Simulation summary

According to MACE-MPA-0 (machine-learned potential), ScSi₂TaO₈ [I4̄m2, No. 119] (+1.5% biaxial strain parallel to (110)) has a cell volume per atom of 10.9 Å³ per atom.

According to rSCAN, SnGe₂SiO₈ [C2, No. 5] has a theoretical Eg of 3.42 eV.